Calculations on Zr3TiVAg in No. 139 with WC (remark: doubtful: it includes the strain energy of another functional's geometry) yield an energy of mixing from Zr3Ti2Ag and Zr3V2Ag in the P4/mmm structure of 14.88 meV/atom.
With PBEsol, we obtain for Zr6TiV3Ag2 in No. 107 (remark: doubtful: the cell and its end members may not have kept one structure) an energy of mixing from Zr3Ti2Ag and Zr3V2Ag in the P4/mmm structure of 3.295 meV/atom.